First-principles data

When Cr2Se2BrCl (Pmm2) is calculated with r²SCAN+rVV10 shifted to the HSE06 gap, the direct absorption at 589 nm is 13 per μm. When Al2 O5 V1 (Cmcm, orthorhombic) is calculated with GW (G0W0 from r²SCAN), the calculated band gap is 1.11 eV. We ran r²SCAN with HSE06 band edges on a holmium-for-lithium substitution in ilmenite LiNbO3 (remark: further charges may be stable; 4f levels left out) and found that its transition level below conduction band (+2/0) is 0.97 eV. When Mg3 Ru1 Y10 (P63/mmc, hexagonal) is calculated with DFT (r2SCAN), the quadrupole coupling size (Ru) is 113 MHz and the highest NQR line (Ru) is 33.9 MHz.